{"compound": "Sc2Ni", "space_group": "Fd-3m", "system": "Co substituting for Ni, 1 in 8", "method": "r2SCAN+rVV10", "substitution energy [eV]": 0.57}
{"compound": "Hf6C", "space_group": "P-31m, #162", "system": "Si-on-C substitution, site fraction 1/4", "method": "PET-OMat-S (machine-learned potential)", "substitution energy [eV]": 2.82}
{"compound": "MgZrGa2", "space_group": "P4/mmm, #123", "system": "Si-on-Ga substitution, site fraction 1/16", "method": "SOGGA", "remark": "doubtful: it includes the strain energy of another functional's geometry", "substitution energy [eV]": 0.25}
{"compound": "Bi2Ge3O9", "space_group": "P6_3/m, #176", "system": "Ir-on-Ge substitution, site fraction 1/6", "method": "PBEsol", "remark": "doubtful: two programs disagree under PBEsol", "substitution energy [eV]": 4.87}
{"compound": "gallium(II) sulfide", "space_group": "R-3m, #166", "system": "Ru-on-S substitution, site fraction 1/14", "method": "rMS-RPBEl", "remark": "doubtful: it includes the strain energy of another functional's geometry", "substitution energy [eV]": 4.99}
{"compound": "ordered Ge0.6875Si0.3125", "space_group": "P1, #1", "system": "C-on-Ge substitution (site 1 of 11), site fraction 1/44", "method": "PBEsol", "substitution energy [eV]": 1.94}
{"compound": "ZrI2Cl", "space_group": "Ama2, #40", "system": "Ta-on-Zr substitution, site fraction 1/8", "method": "PET-MAD-S 1.6 (machine-learned potential)", "remark": "doubtful: it includes the strain energy of another functional's geometry", "substitution energy [eV]": 2.96}
{"compound": "BaRh3Ge2", "space_group": "P6/mmm, #191", "system": "Y-on-Ba substitution, site fraction 1/6", "method": "TPSS", "remark": "doubtful: it includes the strain energy of another functional's geometry", "substitution energy [eV]": -0.67}
{"compound": "alpha-arsenic tritelluride", "space_group": "C2/m, #12", "system": "Pb-on-Te substitution (site 3 of 3), site fraction 1/18", "method": "rVV10", "substitution energy [eV]": 0.56}
{"compound": "Ti6MnP2", "space_group": "P31m, #157", "system": "Hf-on-Ti substitution (12-fold site), site fraction 1/18", "method": "PET-OMAD-S (machine-learned potential)", "substitution energy [eV]": 0.58}
{"compound": "KSr2Nb3O9", "space_group": "P-3m1, #164", "system": "Ca-on-Sr substitution, site fraction 1/4", "method": "PET-OMat-S (machine-learned potential)", "substitution energy [eV]": 0.38}
{"compound": "MgPd3Au3", "space_group": "P6_3/m, #176", "system": "Cu-on-Pd substitution, site fraction 1/12", "method": "HSE06", "remark": "doubtful: it includes the strain energy of another functional's geometry", "substitution energy [eV]": 0.40}
{"compound": "LiGaSi2O6 clinopyroxene", "space_group": "C2/c, #15", "system": "Bi-on-Si substitution, site fraction 1/8", "method": "MACE-MPA-0 (machine-learned potential)", "substitution energy [eV]": 6.86}
{"compound": "NaTlS3", "space_group": "Cm", "system": "P substituting for S (next to 2 S), 1 in 18", "method": "LDA", "remark": "doubtful: it includes the strain energy of another functional's geometry", "substitution energy [eV]": 0.40}
{"compound": "HfPdAgAl", "space_group": "F-43m, #216", "system": "Pb-on-Al substitution, site fraction 1/8", "method": "vdW-DF2", "remark": "doubtful: it includes the strain energy of another functional's geometry", "substitution energy [eV]": 1.59}
{"compound": "Cr3GeC", "space_group": "Cmcm", "system": "In substituting for Ge, 1 in 6", "method": "r2SCAN", "remark": "doubtful", "substitution energy [eV]": 0.54}
{"compound": "ordered In0.375Ga0.25Al0.375As", "space_group": "P222, #16", "system": "Mg-on-In substitution (site 2 of 3), site fraction 1/6", "method": "r2SCAN", "substitution energy [eV]": 0.16}
{"compound": "Cu3AsS4", "space_group": "P-43m, #215", "system": "Mo-on-As substitution, site fraction 1/4", "method": "optPBE-vdW", "substitution energy [eV]": -1.46}
{"compound": "Ga2AlAs3", "space_group": "Cc", "system": "Sn substituting for As (site 3 of 3), 1 in 24", "method": "r2SCAN", "remark": "doubtful", "substitution energy [eV]": 2.10}
{"compound": "ScHfMn4", "space_group": "F-43m, #216", "system": "Fe-on-Mn substitution, site fraction 1/16", "method": "r2SCAN", "remark": "doubtful: it includes the strain energy of another functional's geometry", "substitution energy [eV]": -1.56}
{"compound": "Pb2CdS3", "space_group": "Imm2", "system": "Se substituting for S (4-fold site), 1 in 15", "method": "HSE06", "remark": "doubtful: it includes the strain energy of another functional's geometry", "substitution energy [eV]": 0.03}
{"compound": "SnPtSe4", "space_group": "C2/m, #12", "system": "As-on-Se substitution (next to 2 Pt and 1 Sn), site fraction 1/24", "method": "optB88-vdW", "substitution energy [eV]": 0.83}
{"compound": "TeO3", "system": "N substituting for O in a sheet, 1 in 24", "method": "PBEsol", "substitution energy [eV]": 4.57}
{"compound": "strontium dialuminate", "space_group": "C2/c, #15", "system": "Rb-on-Sr substitution, site fraction 1/4", "method": "WC", "remark": "doubtful: it includes the strain energy of another functional's geometry", "substitution energy [eV]": 5.45}
{"compound": "Ca4Ir", "space_group": "Pm-3m, #221", "system": "Co-on-Ir substitution, site fraction 1/8", "method": "HSE06", "substitution energy [eV]": 2.34}
{"compound": "MnFeSi4", "space_group": "P4/mmm, #123", "system": "Ga-on-Si substitution (next to 4 Mn and 1 Si), site fraction 1/36", "method": "SevenNet-0 (machine-learned potential)", "substitution energy [eV]": 0.37}
{"compound": "Sc4ZrRh5", "space_group": "P4/mmm, #123", "system": "Nb-on-Zr substitution, site fraction 1/4", "method": "PBEsol", "substitution energy [eV]": 1.17}
{"compound": "ordered AlAs0.6Sb0.4", "space_group": "R3m, #160", "system": "Ge-on-As substitution (site 1 of 3), site fraction 1/21", "method": "HSE06", "remark": "doubtful", "substitution energy [eV]": 1.88}
{"compound": "Y3Ni8Ag", "space_group": "R3m, #160", "system": "Sc-on-Y substitution (next to 12 Ni and 4 Y), site fraction 1/9", "method": "PBEsol", "substitution energy [eV]": -0.26}
{"compound": "A15 Nb3Au", "system": "Zn-on-Nb substitution, site fraction 1/24", "method": "PBEsol", "substitution energy [eV]": 0.29}
{"compound": "RbIn5S8", "space_group": "C2/m, #12", "system": "Cl-on-S substitution (site 4 of 4), site fraction 1/16", "method": "HSE06", "remark": "doubtful: it includes the strain energy of another functional's geometry", "substitution energy [eV]": 0.28}
{"compound": "WPd3Cu2", "space_group": "P4/mmm, #123", "system": "Cr-on-W substitution, site fraction 1/4", "method": "r2SCAN", "substitution energy [eV]": 0.04}